Nb4N5(100) slab (space group I4/m), 13.7 Å thin film by TM (remark: doubtful: it includes the strain energy of another functional's geometry) => surface energy 2.1 J/m2
Fe5Sn(110) slab (space group C2/m), 14.2 Å thin film by HSE12s (remark: doubtful: it includes the strain energy of another functional's geometry) => surface energy 1.6 J/m2
Mg2C3 (magnesium sesquicarbide) (space group C2/m), Ag_Mg, 1/24 substitution by HISS (remark: doubtful: the cell isn't fully relaxed) => calculated widest gap near the Fermi level 1.563 eV, calculated gap between filled and empty levels 0.554 eV, net spin moment of the cell 1 μB, largest spin moment on one atom 0.116 μB
Li3AcP2 (space group P-3m1) by HSE06 => lattice constant a 7.447 Å, lattice constant b 4.300 Å, lattice constant c 7.061 Å, density 4.551 g/cm³, mean distance to the nearest neighbour 2.670 Å, mean distance from P to its 4 nearest neighbours 2.575 Å
WRhNi4 (space group F-43m) by r²SCAN => density of states within about 0.4 eV of the Fermi level 0.998 states/eV per atom
Cs2Mn3Te4 (space group Ibam), Bi_Te, 1/16 substitution by HSE06 (remark: not the ground state; doubtful) => calculated widest gap near the Fermi level 0.871 eV
HfCoNiIn (space group F-43m), (110) surface, 6.6 Å film by HSE06 (remark: doubtful: it includes the strain energy of another functional's geometry) => surface energy 2.0 J/m2
Sn2Ge2S3Se5 (space group Pm) by PBEsol+D3 => mean electron effective mass 0.44 m_e
CoNi5Cu4 (space group P4/mmm), Zn_Cu (site 2 of 2), 25% Zn doping by r²SCAN => density of states within about 0.4 eV of the Fermi level 0.883 states/eV per atom, spin polarisation near the Fermi level -38.56 %, net spin moment of the cell 3.55 μB, largest spin moment on one atom 2.051 μB
Fe2AlSi (space group Pm-3m), neutral Vac_Si (site 1 of 2), simulation box of 32 atoms by PBEsol+DMFT => largest lasting moment of a d shell in the paramagnet 0.693 μB, largest instantaneous moment of a d shell 1.772 μB
ZrCoNiZn (space group F-43m), neutral Ni-on-Co antisite, 32-atom cell by HSE06 => spin polarisation near the Fermi level 72.61 %
Hf2Se3(010) slab (space group C2/c), 22.3 Å thin film by r²SCAN => work function 4.0 eV
Mg3Y3IrCuZn (space group P3), neutral O_i, 27 atoms per supercell, pure elements as reference by MACE-MPA-0 (machine-learned potential) => formation energy -4.5 eV
Ag2PdSn(11-20) slab (space group P-6m2), 7.5 Å thin film by PBEsol => surface energy 0.8 J/m2
La3AuS6 (space group P-1), (110) surface, 7.1 Å film by HSE06 => surface energy 0.5 J/m2
Ra2CuPoO6 (space group Fm-3m), neutral Cu vacancy, 40-atom cell by mBEEF => density of states within about 0.4 eV of the Fermi level 0.423 states/eV per atom